## monoclinic SrWO4 (strontium tungstate) (C2/c), Rh_W defect, 1/4 substitution
DFT (r2SCAN) results
net μ_spin per cell: 1 μ_B
maximum local spin moment: 0.382 μ_B

## monoclinic Li2NiO3 (C2/m), Cu_Ni defect, 1/8 substitution
LDA+U results
net μ_spin per cell: 0.999 μ_B
maximum local spin moment: 0.400 μ_B

## Al2PAs (P3m1), Sn substituting for Al (site 5 of 8), 1 in 32
HISS results
remark: doubtful
net μ_spin per cell: 0.500 μ_B
maximum local spin moment: 0.077 μ_B

## rhombohedral ordered Ga0.375Al0.625P (R3m), Pb_Ga defect (site 1 of 3), 1/9 substitution
hybrid DFT (HSE06) results
remark: doubtful
net μ_spin per cell: 1 μ_B

## wolframite-type scandium niobate (P2/c), Ta_Sc defect, 1/4 substitution
DFT-PBEsol results
net μ_spin per cell: 1.93 μ_B
maximum local spin moment: 0.268 μ_B

## tetragonal AgCuHgSiSe4 (I-4), In_Hg defect, 1/4 substitution
r²SCAN+D3(BJ)-ATM results
remark: doubtful
net μ_spin per cell: 0.411 μ_B
maximum local spin moment: 0.090 μ_B

## LaNiO2 (P4/mmm), C substituting for O, 1 in 16
hybrid DFT (HSE06) results
net μ_spin per cell: 2.074 μ_B
maximum local spin moment: 0.995 μ_B

## tetragonal Cu2GaAlSe4 (I-42m), Sn_Al defect, 1/5 substitution
DFT (r2SCAN) results
net μ_spin per cell: 0.926 μ_B
maximum local spin moment: 0.126 μ_B

## tetragonal AgGaGeSe4 (I-4), Ni_Ga defect, 1/5 substitution
DFT (r2SCAN) results
net μ_spin per cell: 3 μ_B
maximum local spin moment: 1.415 μ_B

## MnGaGe (P4/nmm), Cu substituting for Ge, 1 in 8
DFT-PBEsol results
remark: doubtful
net μ_spin per cell: 14.88 μ_B

## InGa5AsSb5 (P3m1), neutral Sb vacancy (site 5 of 5), 36-atom cell
DFT (r2SCAN) results
remark: doubtful: the moment doesn't fit the electron count, so bands are partly filled on this k-mesh
net μ_spin per cell: 0.556 μ_B
maximum local spin moment: 0.065 μ_B

## L12 VPd3, Mo_V defect, 11.1% Mo doping
DFT (r2SCAN) results
net μ_spin per cell: 13.34 μ_B
maximum local spin moment: 1.920 μ_B

## tetragonal ordered Ge0.5Si0.5O2 (I-4), In_Si defect, 12.5% In doping
DFT (r2SCAN) results
net μ_spin per cell: 1 μ_B
maximum local spin moment: 0.168 μ_B

## tetragonal Y4FeZn3 (P4/mmm), neutral Zn_Fe defect, calculated in a cell of 32 atoms
r²SCAN+rVV10 results
remark: doubtful
net μ_spin per cell: 3.912 μ_B

## monoclinic ordered Mg0.125Zn0.875O (Cm), neutral V_Zn defect (site 3 of 7), calculated in a cell of 32 atoms
r²SCAN+rVV10 results
net μ_spin per cell: 1.964 μ_B
maximum local spin moment: 0.402 μ_B

## tetragonal K2FeGeTe4 (I-42m), neutral V_K defect, calculated in a cell of 32 atoms
r²SCAN+rVV10 results
net μ_spin per cell: 17 μ_B
maximum local spin moment: 3.567 μ_B

## rhombohedral Ba4N2HI (R-3m), S_I defect, 1/4 substitution
DFT (r2SCAN) results
net μ_spin per cell: 1 μ_B
maximum local spin moment: 0.204 μ_B

## cubic FeZrF6, neutral V_Fe defect, calculated in a cell of 32 atoms
hybrid DFT (HSE06) results
net μ_spin per cell: 14 μ_B
maximum local spin moment: 4.217 μ_B

## trigonal InSiTe3 (P-31m), Fe_In defect, 1/6 substitution
r²SCAN+rVV10 results
net μ_spin per cell: 5 μ_B
maximum local spin moment: 3.756 μ_B

## orthorhombic CdHgZnS3 (Pmm2), Au_Zn defect (site 2 of 2), 1/4 substitution
DFT (r2SCAN) results
remark: doubtful
net μ_spin per cell: 0.111 μ_B
maximum local spin moment: 0.027 μ_B

## orthorhombic KPO2F2 (potassium difluorophosphate) (Pnma), Ge_P defect, 1/4 substitution
DFT-PBEsol results
net μ_spin per cell: 1 μ_B
maximum local spin moment: 0.421 μ_B

## tetragonal Mg3BN3 (magnesium boron nitride) (P4/mmm), Na_Mg defect (5-fold site), 1/24 substitution
r²SCAN+rVV10 results
remark: doubtful
net μ_spin per cell: 0.331 μ_B
maximum local spin moment: 0.186 μ_B

## rhombohedral RbYIn2Cl6 (R3), S_Cl defect (site 2 of 2), 1/24 substitution
DFT (LDA) results
net μ_spin per cell: 0.981 μ_B
maximum local spin moment: 0.353 μ_B

## Cu2CdSiS4 (Pmn21), Zr substituting for Cu, 12.5% Zr
DFT (r2SCAN) results
net μ_spin per cell: 1 μ_B
maximum local spin moment: 0.475 μ_B

## CsKNa2Te2 (P4mm), neutral Cs vacancy, 24-atom cell
DFT (r2SCAN) results
remark: doubtful
net μ_spin per cell: 0.491 μ_B
maximum local spin moment: 0.045 μ_B

## rhombohedral BiNiF6 (R-3), Cd_Ni defect, 1/4 substitution
hybrid DFT (HSE06) results
remark: doubtful
net μ_spin per cell: 2 μ_B

## monoclinic Ca5ZnO6 (C2/m), Na_Ca defect (site 3 of 3), 1/20 substitution
DFT-PBEsol results
remark: doubtful: the moment doesn't fit the electron count, so bands are partly filled on this k-mesh
net μ_spin per cell: 0.764 μ_B
maximum local spin moment: 0.046 μ_B

## cubic WMo2Cr (F-43m), Cu_Cr defect, 1/8 substitution
hybrid DFT (HSE06) results
remark: doubtful
net μ_spin per cell: 0.999 μ_B
maximum local spin moment: 0.095 μ_B

## Mg2HgZn2Se5 (I-4m2), As substituting for Se (next to 4 Mg), 1 in 25
DFT-PBEsol results
remark: doubtful: the moment doesn't fit the electron count, so bands are partly filled on this k-mesh
net μ_spin per cell: 0.502 μ_B
maximum local spin moment: 0.163 μ_B

## monoclinic In2NP (Cm), neutral V_In defect (site 5 of 6), calculated in a cell of 36 atoms
mBEEF results
remark: doubtful: the moment doesn't fit the electron count, so bands are partly filled on this k-mesh
net μ_spin per cell: 2.707 μ_B
maximum local spin moment: 0.591 μ_B

## monoclinic MgV2O2F6 (C2), neutral F_i defect, calculated in a cell of 33 atoms
DFT (LDA) results
net μ_spin per cell: 5 μ_B
maximum local spin moment: 0.924 μ_B

## monoclinic AgNCO (P2_1/m), P_O defect, 1/8 substitution
r²SCAN+D3(BJ) results
net μ_spin per cell: 1 μ_B
maximum local spin moment: 0.112 μ_B